Mo(110) (clean surface), MoO2Cl2 adsorbed on a full inhibitor layer of butanal (bound by butanal → C4H7O* + ½ H2; 5.9 per nm²), less one molecule per cell,, 1.54 nm² periodic slab model by r2SCAN+rVV10 (remark: the adsorbed precursor is ionized, so this holds only at about one per cell) => closest Mo···H contact, Mo of the molecule to H of an inhibitor 3.01 Å, height of the precursor Mo atom above the topmost heavy atom of the undisturbed layer 0.4 Å, Q<sub>Bader</sub>(adsorbate) -0.50 e
clean TiN(100), MoCl5 adsorbed on a full inhibitor layer of hexanethiol (bound by HexSH → C6H13S* + ½ H2; 5.6 per nm²), 1.78 nm² periodic slab model by r2SCAN+rVV10 (remark: the adsorbed precursor is ionized, so this holds only at about one per cell) => closest Mo···H contact, Mo of the molecule to H of an inhibitor 2.98 Å, height of the precursor Mo atom above the topmost heavy atom of the undisturbed layer 3.2 Å, Q<sub>Bader</sub>(adsorbate) -0.42 e
amorphous SiO<sub>2</sub> with 4.1 OH/nm², MoO2Cl2 adsorbed on a full inhibitor layer of dichlorodimethylsilane (bound by SiMe2Cl2 + H* → SiC2H6Cl* + HCl; 2.8 per nm²), 1.45 nm² periodic slab model by r2SCAN+rVV10 (remark: one patch of a glass that a learned potential made; the slab has a lower form) => closest Mo···H contact, Mo of the molecule to H of an inhibitor 3.15 Å, height of the precursor Mo atom above the topmost heavy atom of the undisturbed layer 1.0 Å, Q<sub>Bader</sub>(adsorbate) -0.01 e